Simulation summary

Task: estimate the AMSET (on r²SCAN's bands) result for spinel Ga$_2$CdO$_4$ (#227) (wavelength: 266, thickness: 1200, diameter: 40, bias: 3, gap: HSE06, bands: semilocal).
Answer: mobility of electrons in the photodiode 328.2 cm²/(V s) and mobility of holes in the photodiode 15.0 cm²/(V s)

Q: What does r²SCAN give for the Tb-Re-Co compound TbReCo (#63)?
A: The bulk modulus is 144 GPa.

Q: What does Boltzmann equation in PET-OMat, on a structure that the potential relaxed and DFT didn't give for CsMnF$_3$ (cesium manganese fluoride) (#221) (temperature: 300, grain: 50)?
A: The share of the lattice thermal conductivity that is tunnelling between modes at 300 K by the Boltzmann equation in a learned potential is 9.52 %, the share of the heat-carrying phonons' scattering that is by four-phonon collisions at 300 K by the Boltzmann equation in a learned potential is 10.5 %, the free path beyond which half of the heat is carried at 300 K by the Boltzmann equation in a learned potential is 7.0 nm, the lattice thermal conductivity along a at 300 K by the Boltzmann equation in a learned potential is 2.53 W/(m K), the lattice thermal conductivity along b at 300 K by the Boltzmann equation in a learned potential is 2.53 W/(m K) and the lattice thermal conductivity along c at 300 K by the Boltzmann equation in a learned potential is 2.53 W/(m K).

Q: What does LDA give for a (105) slab of Pd-Zn compound Pd$_7$Zn$_3$ (#123)?
A: The work function is 5.29 eV.

Q: What does r²SCAN give for Sr$_3$BaCs$_4$Sb$_3$AsO$_{12}$ (#143)?
A: The lattice thermal conductivity along a at 300 K by the Boltzmann equation in r2SCAN is 1.27 W/(m K), the lattice thermal conductivity along b at 300 K by the Boltzmann equation in r2SCAN is 1.27 W/(m K), the lattice thermal conductivity along c at 300 K by the Boltzmann equation in r2SCAN is 0.54 W/(m K), the free path beyond which half of the heat is carried at 300 K by the Boltzmann equation in r2SCAN is 20.2 nm, the mean lattice thermal conductivity with one isotope of each element at 300 K by the Boltzmann equation in r2SCAN is 1.03 W/(m K) and the share of the heat-carrying phonons' scattering that is by four-phonon collisions at 300 K by the Boltzmann equation in r2SCAN is 9.2 %.

Q: What does Boltzmann equation in r²SCAN give for perovskite GaLuO$_3$?
A: The share of the lattice thermal conductivity that is tunnelling between modes at 300 K by the Boltzmann equation in r2SCAN is 8.45 %, the ratio of the best direction's lattice thermal conductivity to the worst's at 300 K by the Boltzmann equation in r2SCAN is 1.12, the lattice thermal conductivity in its worst direction at 300 K by the Boltzmann equation in r2SCAN is 5.76 W/(m K), the mean width of the phonons, as a share of their frequency, at 300 K by the Boltzmann equation in r2SCAN is 2.32 % and the mean lattice thermal conductivity in r2SCAN at 300 K is 6.1 W/(m K).

Q: What does r²SCAN+rVV10 give for LiSeH (#164)?
A: The density is 2.44 g/cm³ and the cohesive energy is 2.86 eV/atom.

Q: What does r²SCAN give for GaO (gallium oxide) (#84)?
A: The electronic permittivity by r2SCAN is 3.77.